Computed values

We ran rev-vdW-DF2 on the band of the skeletal bend at Al bonded to four N (mixed with the rock of CH3 bonded to Al and Si; symmetric Si-C stretch of CH3 bonded to Si; the higher in wavenumber of 2 such; one mode per cell) at the reacting site after the step SiMe3(NMe2) → SiMe3* + NMe2* on bare AlN(10-10) (0.9 nm² surface cell) (remark: not checked against measurements; the product may have lower forms; less sure, as it couples to atoms that were held) and found that its infrared intensity I⊥ (per cell, field perpendicular to the surface plane) is 0.1 km/mol. When the band of the rock of CH3 bonded to N (mixed with the antisymmetric N-C stretch of CH3 bonded to N; the 4th highest in wavenumber of 6 such; one mode per cell) at the reacting site after the step O-H* + SiMe2(NMe2)2 → O-SiMe(NMe2)2* + CH4 on amorphous SiO₂ surface with 4.1 OH groups per nm² (1.5 nm² surface cell) is calculated with r²SCAN+rVV10 (remark: not checked against measurements; one small patch, and a learned potential made the glass; the product may have lower forms), the infrared intensity I⊥ (per cell, field perpendicular to the surface plane) is 1.1 km/mol. When the band of the Hf-Si stretch of Si bonded to three Ge and Hf (mixed with the motion of the slab's own bonds; Hf-Cl stretch of Cl bonded to Hf; one mode per cell) at the reacting site after the step Si-H* + HfCl4 → Si-HfCl3* + HCl on H:Si₀.₅Ge₀.₅(100)-2×1 with both atoms of every dimer singly H-terminated (1.2 nm² surface cell) is calculated with r²SCAN+rVV10 (remark: not checked against measurements; this method's intensities are noisy on Si and Ge, and weak ones by twofold or more; one random arrangement of the alloy; the product may have lower forms; less sure, as it couples to atoms that were held), the infrared intensity I⊥ (per cell, field perpendicular to the surface plane) is 7.4 km/mol. When the band of the Si-H stretch of SiH bonded to three Si (2 modes per cell) at the reacting site before the step N-H* + MoO2Cl2 → N-MoO2Cl* + HCl on (2×1)-reconstructed Si(100) surface with each dimer capped by one NH₂ and one H and all NH₂ on the same side of the row (1.2 nm² surface cell) is calculated with r²SCAN+rVV10 (remark: not checked against measurements; this method's intensities are noisy on Si and Ge, and weak ones by twofold or more), the infrared intensity I⊥ (per cell, field perpendicular to the surface plane) is 47 km/mol. When the band of the skeletal bend at C bonded to two C and N (mixed with the bend of CH bonded to two C; the highest in wavenumber of 4 such; one mode per cell) at the reacting site after the step OH* + aniline → NHPh* + H2O on hydroxylated (1̄11) surface of monoclinic HfO₂ with 2.3 terminal OH/nm² and 2.3 bridging OH/nm² (1.3 nm² surface cell) is calculated with PBEsol (remark: not checked against measurements; the product may have lower forms), the infrared intensity I⊥ (per cell, field perpendicular to the surface plane) is 14 km/mol. We ran rev-vdW-DF2 on the band of the symmetric C-H stretch of CH3 bonded to O (one mode per cell) at the reacting site before the step OMe* + H* → MeOH (earlier: MeOH dissociates at a bond to H) on clean (0001) surface of ruthenium (1.0 nm² surface cell) (remark: not checked against measurements) and found that its infrared intensity I⊥ (per cell, field perpendicular to the surface plane) is 21 km/mol. We ran PBEsol on the band of the Si-N stretch of NH2 bonded to Si (mixed with the motion of the slab's own bonds; one mode per cell) at the reacting site after the step N-H* + SiMe3(NMe2) → N-SiMe2(NMe2)* + CH4 on β-Si3N4(0001) with 6.0 NH2 and 6.0 NH per nm² (1.5 nm² cell) (remark: not checked against measurements; the product may have lower forms; rough, from few k-points) and found that its absolute IR intensity A per cell (E ∥ surface, both directions summed) is 210 km/mol. We ran PBEsol on the band of the bend of GeH bonded to three Ge (6 modes per cell) at the reacting site after the step H2S(g) → SH* + H* (at two bonded surface atoms (bare Ge and bare Ge)) on otherwise H-saturated Ge(110) surface (1.4 nm² surface cell) (remark: not checked against measurements; the product may have lower forms) and found that its infrared intensity I⊥ (per cell, field perpendicular to the surface plane) is 3.2 km/mol.